Simulation summary

formula  theory  remark  E_a relative to separately adsorbed reactants [eV]
Langmuir–Hinshelwood step cyclo[CH(O)CHCHCHCHCH](a) + O(a) → cyclo[CCH(O)CHCHCHCH](a) + OH(a) over Mo(111)  r2SCAN+rVV10//rev-vdW-DF2  the same calculation in rev-vdW-DF2 missed its lab check  1.64
elementary step CH3C(C)CH2* + O* → CH3C(C)CH* + OH* on Ru(0001)  r2SCAN+rVV10//rev-vdW-DF2  the same calculation in rev-vdW-DF2 missed its lab check  1.57